{"compound": "aqueous cleavage of the Si-O bond of Si(CH2SiH3)(OH)2-OSiH3 (a cluster model of a low-k film or a silane's monolayer) by HF", "system": "1 M etchant, 3 more waters treated explicitly, associative channel", "method": "ωB97M-V/SMD//B3LYP-D4", "remark": "this method missed its lab check", "electronic energy of the post-reaction complex with respect to the separated reactants [kJ mol⁻¹]": -48.3}
{"compound": "Ta–O bond cleavage in TaO(OH)2-OTaO(OH)2 (a cluster model of Ta2O5) by HF together with H3O⁺ in aqueous solution", "system": "microsolvated by 3 additional H2O, c(preassociated etchant) = 1 mol/L, entering ligand first adds to the metal center", "method": "ωB97M-V/SMD//B3LYP-D4", "remark": "this method missed its lab check; includes the metal's uptake of water; the metal may hold too few waters; forms with a further bridge, which can be much lower, were left out", "electronic energy of the post-reaction complex with respect to the separated reactants [kJ mol⁻¹]": -171.6}
{"compound": "Si-O bond cleavage in Si(OH)3-OH by HF in aqueous solution", "system": "1 M etchant, 3 more waters treated explicitly, associative channel", "method": "ωB97M-V/SMD//B3LYP-D4", "remark": "this method missed its lab check", "electronic energy of the post-reaction complex with respect to the separated reactants [kJ mol⁻¹]": -61.6}
{"compound": "Ti–N bond breaking by HF2⁻(aq) in the Ti(OH)3-NHTi(OH)3 cluster model of an oxidized Ti nitride surface", "system": "3 additional explicit H₂O, etchant at 1 mol L⁻¹, path starting with binding of the new group at the metal center", "method": "ωB97M-V/SMD//B3LYP-D4", "remark": "this method missed its lab check; includes the metal's uptake of water; the metal may hold too few waters; forms with a further bridge, which can be much lower, were left out", "electronic energy of the post-reaction complex with respect to the separated reactants [kJ mol⁻¹]": -203.3}
{"compound": "the aqueous cleavage of the Si-Si bond of SiF-Si under the dimer of a nine-atom cage cut from Si(100) and capped with H (a cluster model of silicon) by F⁻", "system": "3 further explicit waters, etchant at 1 mol/L, associative path", "method": "ωB97M-V/SMD//B3LYP-D4", "remark": "this method missed its lab check", "electronic energy of the post-reaction complex with respect to the separated reactants [kJ mol⁻¹]": -158.0}
{"compound": "aqueous cleavage of the Si-O bond of Si(OH)3-OCH3 (a cluster model of deposited SiO2) by HF2⁻", "system": "1 M etchant, 3 more waters treated explicitly, associative channel", "method": "ωB97M-V/SMD//B3LYP-D4", "remark": "this method missed its lab check", "electronic energy of the post-reaction complex with respect to the separated reactants [kJ mol⁻¹]": -77.9}
{"compound": "Ge–N bond scission in Ge(OH)3-NHGe(OH)3 (oxidized Ge nitride surface cluster) by aqueous H2O2 with retention of the O–O bond", "system": "1 M etchant, 3 more waters treated explicitly, associative channel", "method": "ωB97M-V/SMD//B3LYP-D4", "remark": "this method missed its lab check", "electronic energy of the post-reaction complex with respect to the separated reactants [kJ mol⁻¹]": -59.5}
{"compound": "the aqueous cleavage of the Ga-O bond of Ga(OH)2(H2O)-OSi(OH)3 (a cluster model of a silicate of Ga) by HF with H3O⁺", "system": "3 further explicit waters, etchant at 1 mol/L, its parts already together, a path on which the metal first binds the new group", "method": "ωB97M-V/SMD//B3LYP-D4", "remark": "this method missed its lab check; includes the metal's uptake of water; the metal may hold too few waters; forms with a further bridge, which can be much lower, were left out", "electronic energy of the post-reaction complex with respect to the separated reactants [kJ mol⁻¹]": -113.7}
{"compound": "the aqueous cleavage of the B-O bond of B(OH)2-OPO(OH)2 (a cluster model of borophosphosilicate glass) by acid hydrolysis with H3O⁺", "system": "3 further explicit waters, etchant at 1 mol/L, associative path", "method": "ωB97M-V/SMD//B3LYP-D4", "remark": "this method missed its lab check; probably too high, as the hydronium must stay beside the bond", "electronic energy of the post-reaction complex with respect to the separated reactants [kJ mol⁻¹]": -67.2}
{"compound": "Ge–O bond breaking by HF(aq) in the oxide of SiGe modeled as a Ge(OH)3-OSi(OH)3 cluster", "system": "1 M etchant, 3 more waters treated explicitly, associative channel", "method": "ωB97M-V/SMD//B3LYP-D4", "remark": "this method missed its lab check", "electronic energy of the post-reaction complex with respect to the separated reactants [kJ mol⁻¹]": -57.8}
{"compound": "Si(OH)3-NH2 + H2O reaction in aqueous solution (Si–N cleavage, silicon nitride cluster model)", "system": "in neat water with 4 additional explicit waters, associative route", "method": "ωB97M-V/SMD//B3LYP-D4", "remark": "this method missed its lab check", "electronic energy of the post-reaction complex with respect to the separated reactants [kJ mol⁻¹]": -94.6}
{"compound": "Si–Ge bond oxidation by peracetic acid in water (SiH2(OH)–GeH3 cluster model of SiGe)", "system": "extra explicit H2O: 3, etchant: 1 mol/L, reaction type: multistep oxidation", "method": "ωB97M-V/SMD//B3LYP-D4", "remark": "this method missed its lab check", "electronic energy of the post-reaction complex with respect to the separated reactants [kJ mol⁻¹]": -512.3}
{"compound": "Si–N bond cleavage by F⁻ in the silicon nitride cluster model Si(NH2)2(OH)-NHSiH3 in aqueous solution", "system": "1 M etchant, 3 more waters treated explicitly, associative channel", "method": "ωB97M-V/SMD//B3LYP-D4", "remark": "this method missed its lab check", "electronic energy of the post-reaction complex with respect to the separated reactants [kJ mol⁻¹]": -57.7}
{"compound": "reaction of the SiGe model cluster Ge(SiH3)(OH)2-SiH3 with HF2⁻ and NH4⁺ in water that breaks the Ge–Si bond", "system": "associative route in 1 M pre-associated etchant with 3 extra explicit solvent waters", "method": "ωB97M-V/SMD//B3LYP-D4", "remark": "this method missed its lab check", "electronic energy of the post-reaction complex with respect to the separated reactants [kJ mol⁻¹]": -88.0}
{"compound": "Ge-Ge scission by OH⁻(aq) (Ge model cluster: Ge(OH)3-GeH3)", "system": "1 M etchant, 3 more waters treated explicitly, associative channel", "method": "ωB97M-V/SMD//B3LYP-D4", "remark": "this method missed its lab check", "electronic energy of the post-reaction complex with respect to the separated reactants [kJ mol⁻¹]": -64.7}
{"compound": "aqueous cleavage of the Si-Si bond of Si(BH3⁻)(SiH3)(OH)-SiH3 (a cluster model of silicon with boron) by OH⁻", "system": "1 M etchant, 3 more waters treated explicitly, associative channel", "method": "ωB97M-V/SMD//B3LYP-D4", "remark": "this method missed its lab check; continuum solvation is poor at so high a charge", "electronic energy of the post-reaction complex with respect to the separated reactants [kJ mol⁻¹]": -125.5}
{"compound": "Si–N bond cleavage by aqueous OH⁻ in the silicon nitride cluster model Si(OH)3-NHSi(OH)3", "system": "1 M etchant, 3 more waters treated explicitly, associative channel", "method": "ωB97M-V/SMD//B3LYP-D4", "remark": "this method missed its lab check", "electronic energy of the post-reaction complex with respect to the separated reactants [kJ mol⁻¹]": -145.0}
{"compound": "the aqueous cleavage of the Si-O bond of SiF-O at a corner of the cage Si4O6, whose other corners bear H (a cluster model of SiO2) by HF2⁻", "system": "3 further explicit waters, etchant at 1 mol/L, associative path", "method": "ωB97M-V/SMD//B3LYP-D4", "remark": "this method missed its lab check", "electronic energy of the post-reaction complex with respect to the separated reactants [kJ mol⁻¹]": -153.3}
{"compound": "rupture of the Si–O linkage of Si(OSiH3)2F-OSiH3 (a molecular model of SiO2) on attack by HF together with HCl in water", "system": "associative route in 1 M pre-associated etchant with 3 extra explicit solvent waters", "method": "ωB97M-V/SMD//B3LYP-D4", "remark": "this method missed its lab check", "electronic energy of the post-reaction complex with respect to the separated reactants [kJ mol⁻¹]": -45.9}
{"compound": "aqueous cleavage of the In-O bond of [In(OH)3-OSi(OH)3]⁻ (a cluster model of a silicate of In) by F⁻", "system": "3 additional explicit H₂O, etchant at 1 mol L⁻¹, path starting with binding of the new group at the metal center", "method": "ωB97M-V/SMD//B3LYP-D4", "remark": "this method missed its lab check; continuum solvation is poor at so high a charge; includes the metal's uptake of water; the metal may hold too few waters; forms with a further bridge, which can be much lower, were left out", "electronic energy of the post-reaction complex with respect to the separated reactants [kJ mol⁻¹]": -66.2}
{"compound": "OH⁻-induced splitting of GeH(SiH3)(OH)-SiH3 (SiGe model cluster) at its Ge–Si bond under aqueous conditions", "system": "1 M etchant, 3 more waters treated explicitly, associative channel", "method": "ωB97M-V/SMD//B3LYP-D4", "remark": "this method missed its lab check", "electronic energy of the post-reaction complex with respect to the separated reactants [kJ mol⁻¹]": -56.6}
{"compound": "Si–O bond cleavage in Si(OH)2F-OSi(OH)3 (a cluster model of SiO2) by HF together with H3O⁺ in aqueous solution", "system": "associative route in 1 M pre-associated etchant with 3 extra explicit solvent waters", "method": "ωB97M-V/SMD//B3LYP-D4", "remark": "this method missed its lab check", "electronic energy of the post-reaction complex with respect to the separated reactants [kJ mol⁻¹]": -64.7}
{"compound": "the aqueous cleavage of the Si-O bond of Si(OH)3-OSiF3 (a cluster model of SiO2) by water", "system": "3 further explicit waters, in pure water, associative path", "method": "ωB97M-V/SMD//B3LYP-D4", "remark": "this method missed its lab check", "electronic energy of the post-reaction complex with respect to the separated reactants [kJ mol⁻¹]": -31.9}
{"compound": "Si–N bond cleavage by aqueous OH⁻ in the silicon nitride cluster model Si(NH2)2(OH)-NH2", "system": "1 M etchant, 3 more waters treated explicitly, associative channel", "method": "ωB97M-V/SMD//B3LYP-D4", "remark": "this method missed its lab check", "electronic energy of the post-reaction complex with respect to the separated reactants [kJ mol⁻¹]": -106.0}
{"compound": "HF-mediated Si–O bond breaking with H3O⁺ participation in the oxidized-SiGe model compound Si(OH)3-OGe(OH)3 in water", "system": "associative route in 1 M pre-associated etchant with 3 extra explicit solvent waters", "method": "ωB97M-V/SMD//B3LYP-D4", "remark": "this method missed its lab check", "electronic energy of the post-reaction complex with respect to the separated reactants [kJ mol⁻¹]": -77.4}
{"compound": "attack of F⁻(aq) that cleaves the Al–O linkage in Al(OH)2(H2O)–OSi(OH)3 (a molecular model of aluminum silicate)", "system": "3 additional explicit H₂O, etchant at 1 mol L⁻¹, path starting with binding of the new group at the metal center", "method": "ωB97M-V/SMD//B3LYP-D4", "remark": "this method missed its lab check; includes the metal's uptake of water; the metal may hold too few waters; forms with a further bridge, which can be much lower, were left out", "electronic energy of the post-reaction complex with respect to the separated reactants [kJ mol⁻¹]": -115.0}
{"compound": "cleavage of the Y-O bond in Y(OH)2(H2O)-OSi(OH)3 (a model cluster for Y silicate) by aqueous H3PO4", "system": "3 additional explicit H₂O, etchant at 1 mol L⁻¹, path starting with binding of the new group at the metal center", "method": "ωB97M-V/SMD//B3LYP-D4", "remark": "this method missed its lab check; includes the metal's uptake of water; the metal may hold too few waters; forms with a further bridge, which can be much lower, were left out", "electronic energy of the post-reaction complex with respect to the separated reactants [kJ mol⁻¹]": -183.9}
{"compound": "breaking of the Ge-O bond in a cluster model of GeO2, GeCl3-OGeH3, on reaction with H3PO4 in the aqueous phase", "system": "1 M etchant, 3 more waters treated explicitly, associative channel", "method": "ωB97M-V/SMD//B3LYP-D4", "remark": "this method missed its lab check", "electronic energy of the post-reaction complex with respect to the separated reactants [kJ mol⁻¹]": -35.0}
{"compound": "aqueous cleavage of the Si-Si bond of Si(NH2)3-SiH3 (a cluster model of silicon-rich nitride) by HF", "system": "1 M etchant, 3 more waters treated explicitly, associative channel", "method": "ωB97M-V/SMD//B3LYP-D4", "remark": "this method missed its lab check", "electronic energy of the post-reaction complex with respect to the separated reactants [kJ mol⁻¹]": -223.9}
{"compound": "water attack facilitated by H2SO4(aq) on the SiN_x model cluster Si(NH2)2F-NHSiH3 with rupture of the Si–N bond", "system": "associative route in 1 M pre-associated etchant with 3 extra explicit solvent waters", "method": "ωB97M-V/SMD//B3LYP-D4", "remark": "this method missed its lab check", "electronic energy of the post-reaction complex with respect to the separated reactants [kJ mol⁻¹]": -207.3}
{"compound": "breaking of the Ge-O bond in a cluster model of GeO2, Ge(OH)2F-OGe(OH)3, on reaction with HF in the aqueous phase", "system": "1 M etchant, 3 more waters treated explicitly, associative channel", "method": "ωB97M-V/SMD//B3LYP-D4", "remark": "this method missed its lab check", "electronic energy of the post-reaction complex with respect to the separated reactants [kJ mol⁻¹]": -75.1}
{"compound": "the aqueous cleavage of the Ge-O bond of Ge(OH)3-OGe(OH)3 (a cluster model of GeO2) by HF2⁻", "system": "3 further explicit waters, etchant at 1 mol/L, associative path", "method": "ωB97M-V/SMD//B3LYP-D4", "remark": "this method missed its lab check", "electronic energy of the post-reaction complex with respect to the separated reactants [kJ mol⁻¹]": -75.9}